Simulation summary

Calculations on ordered Hg₀.₂Zn₀.₈Te in R3m, no. 160 with Stillinger-Weber (force field) yield an atomic volume of 29 Å³ per atom.